First-principles data

Within SOGGA, Zr₂Ti₂N₃ (C2/m, no. 12) is found to have an energy of formation of -1.7 eV per atom.
Within mBEEF, C15 ZrCr2 (Fd-3m) is found to have an energy of formation of 0.2 eV per atom.
Al₃AgP₂Se₂ (P4̄m2, no. 115) was studied in r2SCAN+D3(BJ) (remark: doubtful: it includes the strain energy of another functional's geometry), where its energy of formation equals -0.7 eV per atom.
Co3Si2 (R-3m) was studied in PBEsol, where its energy of formation equals -0.5 eV per atom.
Zn₂BeMgS₄ (R3m, no. 160) was studied in PET-OMAD-S (machine-learned potential), where its energy of formation equals -1.0 eV per atom.
Within PBEsol, Ba2ZrTiS6 (Fm-3m) is found to have an energy of formation of -1.8 eV per atom.
Within r2SCAN, AlLiSiSe₄ (I4̄, no. 82) is found to have an energy of formation of -0.9 eV per atom.
MgHg2Zn3Se6 (P3m1) was studied in r2SCAN+D4 (remark: doubtful: it includes the strain energy of another functional's geometry), where its energy of formation equals -0.7 eV per atom.
Within r2SCAN, ordered ZrTe₀.₂₅S₀.₇₅ (Pmm2, no. 25) is found to have an energy of formation of -1.5 eV per atom.
Within r2SCAN, SnCs₂Se₃ (Cmcm, no. 63) is found to have an energy of formation of -1.1 eV per atom.
ScTiAg (P4/nmm) was studied in PET-OMAD-S (machine-learned potential), where its energy of formation equals -0.1 eV per atom.
AuCoBa₂N (P4/mmm, no. 123) was studied in HSE06, where its energy of formation equals -0.4 eV per atom.
Within r2SCAN, YAs₂P (Pm, no. 6) is found to have an energy of formation of -0.9 eV per atom.
Cd2SnS2Te (P3m1) was studied in r2SCAN+D3(BJ), where its energy of formation equals -0.5 eV per atom.
Ga₂SrS₂Se₂ (Cccm, no. 66) was studied in r2SCAN, where its energy of formation equals -1.3 eV per atom.
Within LDA, In3GaAs4 (P-4m2) is found to have an energy of formation of -0.2 eV per atom.